Calculated properties

| compound | symmetry | functional | remark | energy of mixing from RuCo4Ag3 and RuNi4Ag3 in the Cm structure [meV/atom] |
|---|---|---|---|---|
| RuCoNi₃Ag₃ | P1 | DFT-r2SCAN | doubtful | 0.807 |
| Ru2Co3Ni5Ag6 | P1 | BEEF-vdW | doubtful: it includes the strain energy of another functional's geometry | -1.011 |